Calculated properties

According to ωB97M-V//r²SCAN+rVV10, the etch reaction LiF(s) + 2 N2H4(g) → LiF(N2H4)2(g) of LiF (bulk) (Fm-3m) (remark: only r2SCAN+rVV10 has a lab check's verdict) has an overall reaction energy per removed atom of 1.03 eV. At the RPBE//r²SCAN+rVV10 level, the etch reaction PbF2(s) + 2 H(Me2amd)(g) → Pb(Me2amd)2(g) + 2 HF(g) (Me2amd = N,N'-dimethylacetamidinate) of PbF₂ (bulk) (Fm-3m) (remark: only r2SCAN+rVV10 has a lab check's verdict) shows an overall reaction energy per removed atom of 2.38 eV. According to r²SCAN+rVV10, the reaction Cd* + 2 F* + Hacac(g) → Cd vacancy + CdF(acac)(g) + HF(g) at a top Cd atom (originally bonded to 7 F) on CdF₂(111) slab (1.50 nm² cell) (remark: this method missed its lab check on which materials etch) has an overall reaction energy per removed atom of 4.41 eV. At the RPBE//r²SCAN+rVV10 level, the reaction Zr* + 4 F* + 3 H2O(g) → Zr vacancy + ZrF(OH)3(g) + 3 HF(g) at a top Zr atom (originally bonded to 6 F) on β-ZrF₄(100) surface (1.54 nm² cell) (remark: r2SCAN+rVV10 missed its lab check on which materials etch) shows an overall reaction energy per removed atom of 2.45 eV. At the rev-vdW-DF2//r²SCAN+rVV10 level, the reaction Zn* + 2 F* + SiBr4(g) → ZnFBr(g) + SiFBr3(g) at the added Zn atom (originally bonded to 5 F) on (110) surface of ZnF₂ with one extra ZnF₂ unit (1.65 nm² cell) (remark: r2SCAN+rVV10 missed its lab check on which materials etch) shows an overall reaction energy per removed atom of 0.53 eV. According to rev-vdW-DF2//r²SCAN+rVV10, the reaction Zr* + 4 F* + 3 SiCl4(g) → Zr vacancy + ZrFCl3(g) + 3 SiFCl3(g) at a top Zr atom (originally bonded to 6 F; already out on the surface, 6.4 Å from its lattice site) on F-terminated m-ZrO₂(1̄11) (18.0 F nm⁻²) (in a rebuilt form of the surface, 1.33 nm² cell) (remark: r2SCAN+rVV10 missed its lab check on which materials etch; the surface has many rebuilt forms, and lower ones may exist; the surface is metastable, as it has a lower form) has an overall reaction energy per removed atom of 1.25 eV. At the rev-vdW-DF2//r²SCAN+rVV10 level, the reaction Hf* + 4 Cl* + 3 CH3SH(g) → Hf vacancy + HfCl(SCH3)3(g) + 3 HCl(g) at a top Hf atom (originally bonded to 4 O and 3 Cl) on Cl-terminated (1̄11) surface of monoclinic HfO₂ with 9.2 Cl atoms per nm² (1.31 nm² cell) (remark: r2SCAN+rVV10 missed its lab check on which materials etch; includes the strain of a crowded layer; may include a rearrangement of the surface) shows an overall reaction energy per removed atom of 2.75 eV. According to HSE06-D3(BJ)//r²SCAN+rVV10, the reaction Ga* + 3 F* + HCOOH(g) → GaF2(HCOO)(g) + HF(g) at the added Ga atom (originally bonded to 6 F) on (011̄2) surface of GaF₃ with one extra GaF₃ unit (2.01 nm² cell) (remark: r2SCAN+rVV10 missed its lab check on which materials etch) has an overall reaction energy per removed atom of 2.05 eV. According to r²SCAN+rVV10, the reaction Cu* + Cl* + Hacnac(g) → Cu vacancy + Cu(acnac)(g) + HCl(g) (acnac = 4-iminopent-2-en-2-olate) at a top Cu atom (originally bonded to 3 Cl) on CuCl(110) slab (1.60 nm² cell) (remark: this method missed its lab check on which materials etch; the whole slab distorted, so it may not be the real surface) has an overall reaction energy per removed atom of 2.96 eV. According to RPBE//r²SCAN+rVV10, the reaction Zr* + 4 F* + 3 HNMe2(g) → Zr vacancy + ZrF(NMe2)3(g) + 3 HF(g) at a top Zr atom (originally bonded to 6 F) on amorphous ZrF4 (1.39 nm² cell) (remark: r2SCAN+rVV10 missed its lab check on which materials etch; one site of one small amorphous model) has an overall reaction energy per removed atom of 5.18 eV. According to HSE06-D3(BJ)//r²SCAN+rVV10, the reaction La* + 3 Cl* + 3 CH3OH(g) → La vacancy + La(OCH3)3(g) + 3 HCl(g) at a top La atom (originally bonded to 8 Cl) on LaCl₃(101̄0) slab (1.96 nm² cell) (remark: r2SCAN+rVV10 missed its lab check on which materials etch) has an overall reaction energy per removed atom of 7.01 eV. According to HSE06-D3(BJ)//r²SCAN+rVV10, the reaction Ca* + 2 F* + 2 H2(g) → Ca vacancy + CaH2(g) + 2 HF(g) at a top Ca atom (originally bonded to 7 F) on CaF₂(111) slab (1.52 nm² cell) (remark: r2SCAN+rVV10 missed its lab check on which materials etch) has an overall reaction energy per removed atom of 10.77 eV. According to HSE06-D3(BJ)//r²SCAN+rVV10, the reaction Y* + 3 HCl(g) + PEt3(g) → Y vacancy holding 3 H + YCl3(PEt3)(g) at a top Y atom (originally bonded to 5 O) on clean Y₂O₃(111) slab with the bixbyite structure (1.94 nm² cell) (remark: not checked against measurements) has an overall reaction energy per removed atom of -1.85 eV. According to RPBE//r²SCAN+rVV10, the etch reaction 1/2 Al2O3(s) + 3 HCl(g) + THF(g) → AlCl3(THF)(g) + 1.5 H2O(g) of bulk Al2O3 (R-3c) (remark: only r2SCAN+rVV10 has a lab check's verdict) has an overall reaction energy per removed atom of -0.60 eV. According to RPBE//r²SCAN+rVV10, the reaction Al* + 3 F* + Htfac(g) → Al vacancy + AlF2(tfac)(g) + HF(g) (tfac = trifluoroacetylacetonate) at a top Al atom (originally bonded to 5 F) on fivefold-coordinated site on the α-AlF₃ (011̄2) surface (1.92 nm² cell) (remark: r2SCAN+rVV10 missed its lab check on which materials etch) has an overall reaction energy per removed atom of 2.50 eV. At the r²SCAN+rVV10 level, the etch reaction ScF3(s) + en(g) → ScF3(en)(g) (en = ethylenediamine) of ScF₃ (bulk) (Pm-3m) shows an overall reaction energy per removed atom of 1.56 eV. According to RPBE//r²SCAN+rVV10, the reaction Sn* + 4 F* + Hdmae(g) → Sn vacancy + SnF3(dmae)(g) + HF(g) (dmae = 2-dimethylaminoethoxide) at a top Sn atom (originally bonded to 6 F) on SnF4(001) (1.65 nm² cell) (remark: r2SCAN+rVV10 missed its lab check on which materials etch) has an overall reaction energy per removed atom of 1.10 eV. At the RPBE//r²SCAN+rVV10 level, the reaction La* + 3 F* + 3 CF3COOH(g) → La vacancy + La(CF3COO)3(g) + 3 HF(g) at a top La atom (originally bonded to 9 F) on LaF3(0001) (1.33 nm² cell) (remark: r2SCAN+rVV10 missed its lab check on which materials etch) shows an overall reaction energy per removed atom of 3.17 eV. According to r²SCAN+rVV10, the reaction Mg* + 2 HCl(g) + PEt3(g) → Mg vacancy holding 2 H + MgCl2(PEt3)(g) at a top Mg atom (originally bonded to 5 O) on clean MgO(100) surface (1.41 nm² cell) (remark: not checked against measurements) has an overall reaction energy per removed atom of -0.24 eV. At the rev-vdW-DF2//r²SCAN+rVV10 level, the reaction Co* + 2 Cl* + 2 THF(g) → CoCl2(THF)2(g) at the added Co atom (originally bonded to 4 Cl) on (101̄4) surface of CoCl₂ with one extra CoCl₂ unit (1.49 nm² cell) (remark: not checked against measurements; its electronic state is in doubt) shows an overall reaction energy per removed atom of -0.44 eV. At the ωB97M-V//r²SCAN+rVV10 level, the reaction Mg* + 2 F* + N2H4(g) → Mg vacancy + MgF2(N2H4)(g) at a top Mg atom (originally bonded to 5 F) on MgF₂(110) slab (1.58 nm² cell) (remark: not checked against measurements) shows an overall reaction energy per removed atom of 4.62 eV. At the rev-vdW-DF2//r²SCAN+rVV10 level, the reaction Sn* + 4 F* + HBr(g) → Sn vacancy + SnF3Br(g) + HF(g) at a top Sn atom (originally bonded to 5 O and 1 F) on fluorinated rutile SnO₂(110) surface with F coverage of 9.3 nm⁻² (1.29 nm² cell) (remark: r2SCAN+rVV10 missed its lab check on which materials etch; sensitive to the slab's thickness) shows an overall reaction energy per removed atom of 4.07 eV. According to HSE06-D3(BJ)//r²SCAN+rVV10, the reaction Cu* + 2 Cl* + SMe2(g) → Cu vacancy + CuCl2(SMe2)(g) at a top Cu atom (originally bonded to 4 Cl) on CuCl₂(001) slab (1.67 nm² cell) (remark: not checked against measurements; a lower magnetic state may exist; its electronic state is in doubt) has an overall reaction energy per removed atom of 2.35 eV. At the rev-vdW-DF2//r²SCAN+rVV10 level, the etch reaction GeO2(s) + 4 Hacac(g) → Ge(acac)4(g) + 2 H2O(g) of bulk GeO2 (P42/mnm) (remark: only r2SCAN+rVV10 has a lab check's verdict) shows an overall reaction energy per removed atom of 1.34 eV. According to ωB97M-V//r²SCAN+rVV10, the reaction Ni* + 2 F* + 2 HBr(g) → Ni vacancy + NiBr2(g) + 2 HF(g) at a top Ni atom (originally bonded to 5 F) on NiF₂(110) slab (1.20 nm² cell) (remark: r2SCAN+rVV10 missed its lab check on which materials etch) has an overall reaction energy per removed atom of 4.25 eV. According to r²SCAN+rVV10, the etch reaction MnCl2(s) + 2 HNMe2(g) → Mn(NMe2)2(g) + 2 HCl(g) of MnCl₂ (bulk) (R-3m) has an overall reaction energy per removed atom of 5.02 eV. At the RPBE//r²SCAN+rVV10 level, the reaction Sr* + 2 F* + 2 CH3COOH(g) → Sr vacancy + Sr(CH3COO)2(g) + 2 HF(g) at a top Sr atom (originally bonded to 7 F) on SrF₂(111) slab (1.29 nm² cell) (remark: r2SCAN+rVV10 missed its lab check on which materials etch) shows an overall reaction energy per removed atom of 4.60 eV. According to rev-vdW-DF2//r²SCAN+rVV10, the etch reaction PdCl2(s) + en(g) → PdCl2(en)(g) (en = ethylenediamine) of PdCl₂ (bulk) (Pnnm) (remark: only r2SCAN+rVV10 has a lab check's verdict) has an overall reaction energy per removed atom of -0.30 eV. According to ωB97M-V//r²SCAN+rVV10, the reaction Ni* + 2 Cl* + Hacnac(g) → Ni vacancy + NiCl(acnac)(g) + HCl(g) (acnac = 4-iminopent-2-en-2-olate) at a top Ni atom (originally bonded to 5 Cl) on NiCl₂(101̄4) slab (1.44 nm² cell) (remark: r2SCAN+rVV10 missed its lab check on which materials etch; another spin state is close in energy) has an overall reaction energy per removed atom of 3.08 eV.